- EuHg (Pm3̄m): GGA-PBEsol net magnetization 3.49 μB per atom
- HfTi2VO8, (001) film, about 10 Å thick (on the ordered crystal's own axes), with S for the outermost O: HSE net magnetization 0.11 μB per atom
- Ta5Fe (P4/mmm), (101) surface, 12.1 Å film: GGA-PBEsol net magnetization 0.02 μB per atom
- CoPt (110) surface (P4/nmm), 7.6 Å thick film: HSE (remark: doubtful: the cells may be in different spin or electronic states, so their differences needn't come from the stated change) net magnetization 1.25 μB per atom